r2SCAN+SOC run on Hf4Zr3Ti (Pmn21) finished: DOS near E_F (about ±0.4 eV) = 0.965 states/eV per atom